CdHgSeTe (space group P3m1); PET-OMAD-S (machine-learned potential); elastic constant C44 10.88 GPa; Poisson's ratio (Hill average) 0.370; longitudinal speed of sound in a polycrystal 2.969 km/s; transverse speed of sound in a polycrystal 1.349 km/s; elastic Debye temperature 143.4 K
WMoN2 (space group P3m1); PET-OMat-S (machine-learned potential) (remark: without LO-TO splitting); highest zone-center phonon frequency 619 cm⁻¹
AgTaO3 (space group Cmcm); HSE06; calculated band gap 3.29 eV
SrCeO3 (strontium cerium oxide) (space group P3m1), (0001) biaxial strain, ε = +1.6%; PBE; calculated band gap 1.79 eV